Calculated properties

Task: estimate the r2SCAN meta-GGA result for Li₂Nd₂Ge₃ in No. 63.
Answer: elastic shear modulus 51.0 GPa, E 122 GPa, Poisson coefficient 0.19, mass per unit volume 6.00 g/cc, bulk modulus of elasticity 66.3 GPa and Ranganathan–Ostoja-Starzewski anisotropy index 0.27

Task: estimate the r2SCAN meta-GGA result for Rb2CaZnF6 in Fm-3m.
Answer: effective mass of electrons 0.51 m_0